transition-state theory on r²SCAN+rVV10 (no better than guessing on published processes) gives the initial uptake of tricarbonyl(cycloheptatriene)molybdenum after the inhibitor acetylacetone (enol) (100 Pa; a layer with a one-molecule gap in each cell wherever it stays) on bare Mo(110) versus amorphous Si3N4 with surface densities of 4.3 nm⁻² NH2 and 4.3 nm⁻² NH (precursor partial pressure 10 Pa) (remark: this method missed its lab check on sticking probabilities; first steps on ideal surfaces, not a film's selectivity; one patch of a glass that a learned potential made; the limits are for a further step that takes 1 s or no time; the slab has a lower form; this approach missed its lab check on selectivity; uptake on Mo(110) is rough) a lower limit of log10 of the uptake rate on Mo(110) over that on Si3N4 (150 °C) of 8.0, a lower limit of log10 of the uptake rate on Mo(110) over that on Si3N4 (250 °C) of 3.5, a lower limit of log10 of the uptake rate on Mo(110) over that on Si3N4 (350 °C) of 0.5, a upper limit of log10 of the uptake rate on Mo(110) over that on Si3N4 (150 °C) of 13.5, a upper limit of log10 of the uptake rate on Mo(110) over that on Si3N4 (250 °C) of 12.0 and a upper limit of log10 of the uptake rate on Mo(110) over that on Si3N4 (350 °C) of 11.0.